Crystal	Case	Theory	Remark	Shift of the onset of the O K-edge absorption (relative to the same atom without the defect) [eV]	Shift of the centroid of the O K-edge absorption (relative to the same atom without the defect) [eV]
amorphous ternary oxide containing gallium and zinc in a mole ratio of 2 to 1	O atom (neighbours Zn at 1.86 Å (which has 3 O), Ga at 1.90 Å (4 O), Ga at 1.90 Å (4 O); 3.92 Å from the defect) at an O vacancy (charge +2; the missing O was bonded to 2 Ga and 1 Zn; nearest metals Ga at 2.0 Å, Ga at 2.3 Å, Zn at 2.5 Å, Ga at 3.1 Å and Ga at 3.4 Å)	r²SCAN with half a core hole	such values missed their lab check; a learned potential made the glass; includes a lasting rearrangement of the glass	0.04	-0.30
melt-quenched amorphous InGaZnO4 (quench rate 270 K/ps)	O atom (neighbours Ga at 1.85 Å (which has 4 O), Ga at 1.95 Å (5 O), Zn at 2.10 Å (4 O), In at 2.24 Å (5 O); 2.92 Å from the defect) at an O vacancy (charge +2; the missing O was bonded to 2 In and 1 Ga; nearest metals In at 2.6 Å, In at 2.6 Å, Zn at 2.8 Å, In at 2.9 Å and Ga at 3.1 Å)	r²SCAN with a full core hole	such values missed their lab check; a learned potential made the glass	0.40	0.47
amorphous mixed oxide of indium, gallium and zinc in the atomic proportions 2:3:1	O atom (of a hydroxyl; neighbours Ga at 2.00 Å (which has 4 O), In at 2.28 Å (5 O), Zn at 2.37 Å (5 O); H at 0.974 Å; 0.97 Å from the defect) at interstitial H (charge +1; as a hydroxyl; nearest metals Ga at 2.4 Å, Zn at 2.8 Å, In at 2.8 Å, In at 3.4 Å and In at 3.5 Å)	r²SCAN with a full core hole	such values missed their lab check; a learned potential made the glass	2.23	0.68